Calculated properties

Compound	Symmetry	Case	Theory	Remark	Result
Ti2SiS5	C2/m, No. 12	-	r2SCAN+rVV10	-	formation enthalpy -1.29 eV atom⁻¹
Cr2Co3H6	C2/m, No. 12	-	DFT-r2SCAN	-	crystallographic density Dx 6.35 g/cm^3; decomposition energy (negative if stable) 113 meV atom⁻¹; cohesive energy of the solid 3.09 eV atom⁻¹; density of states at the Fermi level 0.27 per eV per atom
AlV2F9	P-3m1	-	PBEsol+DMFT at 600 K	-	magnetic-ion share of the DOS at whichever edge of that gap has the smaller share 91 %
strontium dibromide (SrBr2)	Pbca, No. 61	(111) facet	DFT-r2SCAN	perhaps lowered by a distortion	γ_surf 0.26 J m-2
Na2CoSn5	C2	-	DFT-r2SCAN	-	crystallographic density Dx 5.57 g/cm^3; cohesive energy of the solid 2.90 eV atom⁻¹; density of states at the Fermi level 0.217 per eV per atom
Fe2CuAuP2	Cm	-	r2SCAN+rVV10	-	crystallographic density Dx 9.70 g/cm^3; decomposition energy (negative if stable) 47 meV atom⁻¹; cohesive energy of the solid 4.44 eV atom⁻¹; density of states at the Fermi level 0.18 per eV per atom
(O2)6Al12(F2)F46	P-1, No. 2	-	r2SCAN+rVV10	-	formation enthalpy -2.63 eV atom⁻¹
Zr3TiN5	Cmcm, No. 63	-	PET-MAD, harmonic, on a structure that the potential relaxed and DFT didn't	-	minimum optical mode frequency at Γ from a machine-learning force field (MLFF, imaginary modes negative) 69 1/cm; highest Γ-point phonon frequency without LO-TO splitting (machine-learning potential) 658 1/cm; lowest phonon frequency at cell-doubling wavevectors from a machine-learning potential (negative if imaginary) 44 1/cm; MLIP minimum phonon frequency ω_min (negative if imaginary, otherwise 0) 0 1/cm; MLIP maximum phonon frequency 668 1/cm; ⟨ωph⟩ (ML potential) 365 1/cm
Tc2Al	I4/mmm, No. 139	(103) facet	DFT-r2SCAN	-	vacuum work function 4.88 eV
Co3Pt2O7	P3, No. 143	-	DFT-r2SCAN	-	modulus of rigidity 107 GPa; modulus of elasticity 278 GPa
Y4CoSi2	C2	-	DFT-r2SCAN	-	magnetic moment 0.00 μB/atom
Ca6La4Fe4Nb4As3PN12S2	Amm2, No. 38	-	DFT-PBEsol	-	K0 111 GPa